First-principles data

tetragonal Ti4CoAg (space group #123) by EAM (force field) (remark: without LO-TO splitting) => highest zone-center phonon 285 cm-1
cubic Ti3Ga2N (space group #213) by PET-MAD-S 1.6 (machine-learned potential) (remark: without LO-TO splitting) => highest zone-center phonon 531 cm-1
rhombohedral Zr3N2 (space group #160) by PBEsol (remark: without LO-TO splitting) => highest zone-center phonon 519 cm-1
trigonal InSiO3 (space group #162) by PBEsol (remark: without LO-TO splitting) => highest zone-center phonon 797 cm-1
tetragonal YPdAs2 (space group #129) by MACE-MPA-0 (machine-learned potential) (remark: without LO-TO splitting) => highest zone-center phonon 175 cm-1
orthorhombic ordered Mg0.4Cd0.4Zn0.2S (space group #44) by PBEsol (remark: without LO-TO splitting) => highest zone-center phonon 395 cm-1
Ni3Cu4 (space group C2/m) by PET-OMat-S (machine-learned potential) (remark: without LO-TO splitting) => highest zone-center phonon 278 cm-1
tetragonal ordered Ba0.5Sr0.5ZrO3 (space group #121) by rigid-ion Morse (force field) (remark: without LO-TO splitting) => highest zone-center phonon 943 cm-1
tetragonal Ta2WC3 (space group #139) by MACE-MPA-0 (machine-learned potential) (remark: without LO-TO splitting) => highest zone-center phonon 594 cm-1
hexagonal Ti3AsSe3 (space group #176) by PBEsol (remark: without LO-TO splitting) => highest zone-center phonon 324 cm-1
tetragonal MnAg3Se4 (space group #121) by MACE-MPA-0 (machine-learned potential) (remark: without LO-TO splitting) => highest zone-center phonon 267 cm-1
monoclinic LaZrTe3 (space group #12) by PET-MAD-S 1.6 (machine-learned potential) (remark: without LO-TO splitting) => highest zone-center phonon 206 cm-1
rhombohedral Co4Pd2Ni (space group #160) by MACE-MPA-0 (machine-learned potential) (remark: without LO-TO splitting) => highest zone-center phonon 247 cm-1
ZrTi2Te4 (space group C2/m) by PET-MAD-S 1.6 (machine-learned potential) (remark: without LO-TO splitting) => highest zone-center phonon 260 cm-1
V5GaGe2 (space group I4/mcm) by PET-MAD-S 1.6 (machine-learned potential) (remark: without LO-TO splitting) => highest zone-center phonon 359 cm-1
triclinic FePdNi3 (space group #2) by PET-OMat-S (machine-learned potential) (remark: without LO-TO splitting) => highest zone-center phonon 281 cm-1
In2Ga2S5Se (space group C2) by PET-OMat-S (machine-learned potential) (remark: without LO-TO splitting) => highest zone-center phonon 323 cm-1
trigonal Cs3ClBr2 (space group #164) by PBEsol (remark: without LO-TO splitting) => highest zone-center phonon 122 cm-1
rhombohedral ordered Cd0.8Zn0.2S0.8Se0.2 (space group #160) by PET-MAD-S 1.6 (machine-learned potential) (remark: without LO-TO splitting) => highest zone-center phonon 319 cm-1
hexagonal MgCdZnS3 (space group #186) by PBEsol (remark: without LO-TO splitting) => highest zone-center phonon 391 cm-1
rhombohedral BaZnAl2 (space group #166) by PET-MAD-S 1.6 (machine-learned potential) (remark: without LO-TO splitting) => highest zone-center phonon 258 cm-1
monoclinic Ca2Pd2In3 (space group #12) by PBEsol (remark: without LO-TO splitting) => highest zone-center phonon 187 cm-1
tetragonal YHf2Rh3 (space group #123) by PET-OMat-S (machine-learned potential) (remark: without LO-TO splitting) => highest zone-center phonon 171 cm-1
Zr2GaC MAX phase by SevenNet-0 (machine-learned potential) (remark: without LO-TO splitting) => highest zone-center phonon 494 cm-1